First-principles data

Compound	Space group	System	Method	Remark	Result
SnGeTe₂	Cm, #8	-	LDA	doubtful: the gap is so narrow that the bands may be crossed or inverted	computed band gap Eg 0.1 eV
titanium aluminide	P6̄m2, #187	(3+3) SL	EAM (force field)	-	atomic volume 17 Å³/atom